Simulation summary

Compound & System & Theory & Remark & Result \\
\hline
amorphous InGaZnO4 (cooled at 3 K/ps) & O atom (bonded to 1 In, 1 Ga and 1 Zn at 1.86 to 2.15 Å), defect-free, quenched sample 5 & r2SCAN with semicore states & such values missed their lab check; a learned potential made the glass & C_Q(¹⁷O) 3.38 MHz \\
α-quartz SiO$_2$(0001), 9.7 geminal silanols/nm², after 9.7 OH/nm² were exchanged for F & 1.44 nm² supercell & r2SCAN+rVV10 & - & mean net atomic charge (Bader) of added F with 1 Si neighbors -0.86 e; mean F-Si bond length for added F bonded to 1 Si 1.567 Å \\